DFT results

At the r2SCAN+rVV10 level, 2H-molybdenum diselenide shows an area-normalized exfoliation energy of 22.8 meV/Å².

At the r2SCAN+rVV10 level, NbS2Br2 (C2/m, #12) shows an area-normalized exfoliation energy of 14.4 meV/Å².

At the r2SCAN+D4 level, Ga2IBr (P-1, #2) shows an area-normalized exfoliation energy of 9.8 meV/Å².

At the r2SCAN+rVV10 level, Cd2TeI2 (I-4m2, #119) shows an area-normalized exfoliation energy of 12.1 meV/Å².